Simulation summary

orthorhombic Mo3Al5 (space group Fmm2)
functional: GGA-PBEsol
remark: doubtful: it relaxed to a cell whose proportions differ from the given one's by over 8%
mean atomic volume: 15.2 Å³ per atom

rhombohedral HgBe4S2Te3 (space group R3m)
functional: r²SCAN
crystallographic density Dx: 5.304 g/cm3
average distance from each atom to its closest neighbor: 2.295 angstrom
unit-cell parameter a: 3.893 angstrom
unit-cell edge length c: 48.91 angstrom
average Be-site bond length (4 nearest neighbors): 2.342 angstrom

hexagonal Al3AsSb2 (space group P6_3mc)
functional: r2SCAN+SOC
theoretical minimum vertical band gap: 0.552 eV

InGeS3 (space group C2/m)
functional: LDA
theoretical bandgap energy: 0.51 eV

cubic Rb2NaAsF6 (space group Fm-3m)
functional: GGA-PBEsol
static εr: 9.8

monoclinic Na3CrMo2O6 (space group C2/m)
functional: GGA-PBEsol
remark: not the ground state
magnetic moment: 0.25 Bohr magnetons per atom

YAsO3 (space group R3m)
functional: GGA-PBEsol
mean atomic volume: 17.2 Å³ per atom

hexagonal ordered Ge0.75Si0.25 (space group P-6m2)
functional: HISS+SOC
theoretical minimum vertical band gap: 1.160 eV

rhombohedral hafnium indium carbide (Hf2InC) (space group R3m)
functional: GGA-PBEsol
remark: without LO-TO splitting
highest optical phonon frequency at Γ: 615 cm⁻¹

monoclinic ordered Zn0.5Cd0.5Sb2 (space group Pc)
functional: PET-OMat-S (machine-learned potential)
K0: 33 GPa

tetragonal PbGe3 (space group P-4m2), in the unit cell of SnGe3
functional: LAK
electronic DOS in a window of about ±0.2 eV centered on the Fermi energy: 0.059 states/eV per atom

tetragonal Au3Cu (space group P4/mmm)
functional: rev-vdW-DF2
ΔHf: -0.04 eV atom⁻¹
measured: Au3Cu (phase not stated): formation enthalpy = -16.1 kJ/mol (298 K)

2H-tin disulfide (space group P-3m1), +1.6% biaxial strain in (10-10), no Poisson relaxation
functional: r2SCAN+rVV10
strain energy Es: 3.067 meV/atom
mean biaxial stress (tension positive): 1.390 GPa

monoclinic MgPbHgSnTe4 (space group P2/m)
functional: r²SCAN
remark: doubtful: differences from other cells or methods may come from unequal k-meshes, smearings or other settings; without LO-TO splitting
highest optical phonon frequency at Γ: 174 cm⁻¹

cubic RuGe (space group Pm-3m)
functional: r2SCAN+D3(BJ)
mean atomic volume: 13.5 Å³ per atom

CdEr3N (space group Pm-3m)
functional: GGA-PBEsol
magnetic moment: 1.46 Bohr magnetons per atom